DFT results

Within DFT-LDA, an isolated sheet of Bi3SbTe6 (ε_biax = +3.2% in plane) is found to have an electron affinity of 5.18 eV.
ordered W0.5Mo0.5O3 (Imma) (6 GPa) was studied in GGA-PBEsol (remark: doubtful: the gap is so narrow that the bands may be crossed or inverted), where its calculated band gap equals 0.14 eV.
An isolated sheet of ordered Sn0.5Ge0.5Se (ε_biax = +2.4% in plane) was studied in DFT-LDA, where its ionization potential equals 5.05 eV.
rock-salt YSb (Fm-3m) (on the lattice of YBi) was studied in GGA-PBE, where its mean distance to the nearest neighbour equals 3.164 Å and its mean distance from the Sb site to its 6 nearest neighbours equals 3.164 Å.
ScBi2AlO6 (R3) was studied in GGA-PBEsol, where its volume equals 14.4 Å³/atom.
zinc silicon nitride (P3m1) was studied in AM05, where its calculated smallest direct gap equals 0.828 eV.
YTaBr7Cl (P1) ((100) in-plane biaxial strain of +2.4%) was studied in r²SCAN, where its calculated smallest direct gap equals 1.715 eV.
Ta2NbC3 (P-6m2) (-3% [0001] uniaxial strain) was studied in GGA-PBEsol (remark: doubtful: the k-mesh, or the interpolation on it, may be too coarse), where its energy relative to the unstrained cell equals 25.42 meV/atom and its uniaxial stress, positive in tension equals -23.11 GPa.